Computed values

formula & case & functional & remark & phonon frequency (below which 50% of the heat is carried) [THz] & phonon mean free path (below which 50% of the heat is carried) [nm] \\
\hline
GaAs & substitutional Au impurity at the Ga site, charge state -2, free-carrier scattering neglected, defect concentration 1 × 10²⁰ cm⁻³, T = 300 K, RTA & r2SCAN + T-matrix and Boltzmann transport & this method missed its lab check on dopants that give free carriers; the defect's scattering is probably a little low & 2.1 & 89 \\